Simulation summary

Formula, Space group, System, Theory, Remark, Result
a-InGaZnO4, -, "reaction Ga-O + H2 → Ga-H + H-O of one molecule with one Ga-O bond, at one 2.11 Å bond picked as typical, with the attacked Ga bonded to 5 O, and the leaving O to 1 Zn, 2 In and 1 Ga at angles of 98°, 110° and 139° to the bond", r2SCAN+rVV10, a learned potential made the glass; other bonds change too; reducing the cations instead may be far more favourable, zero-point correction to the transition-state energy (relative to the free gas and the empty glass) 0.21 eV; zero-point correction to the reaction energy (from the free gas and the empty glass) 0.22 eV
α-cristobalite SiO2(101) with 4.9 Q3 silanols (single Si-OH) per nm², -, "reaction O-MoCl4* + BH3 → O-MoHCl3* + BH2Cl (ligand swap with a co-reactant; following O-H* + MoCl5 → O-MoCl4* + HCl; the grafted Mo is bonded to one O of the surface), 1.63 nm² cell", HSE06-D3(BJ)//r2SCAN+rVV10, not checked against measurements, "activation barrier (from the adsorbed state) 0.63 eV; transition-state energy (relative to the separated reactants) -0.40 eV; reverse barrier (from the adsorbed products) 0.51 eV; overall barrier (largest rise from any state to a later one, desorption included) 0.88 eV"
HfO2, Pca21, "Be migration by the interstitial mechanism, path: the lowest for long-range travel along one line, charge +2", hybrid DFT (HSE06), not checked against measurements, migration barrier 0.90 eV; migration volume (positive if pressure raises the barrier) -0.4 Å³; slope of the migration barrier with tensile biaxial strain in the (001) plane 12 meV/%; slope of the migration barrier with tensile strain under uniaxial stress along [100] 15 meV/%